According to TASK, a Ga vacancy with added 3 H near the interface of Al2O3 on As-terminated In0.5Ga0.5As(001) (5.4 Å into the In0.5Ga0.5As from interface 1, the upper As-terminated (001) face of In0.5Ga0.5As against Al2O3) (remark: one site in one model; one charge is only metastable; the same calculation in HSE06 missed its lab check) has a trap energy ET − EV for the +2/+1 transition, with respect to the In0.5Ga0.5As valence band of -0.19 eV, a trap energy ET − EV for the +2/0 transition, with respect to the In0.5Ga0.5As valence band of -0.44 eV and a trap energy ET − EV for the +1/0 transition, with respect to the In0.5Ga0.5As valence band of -0.69 eV.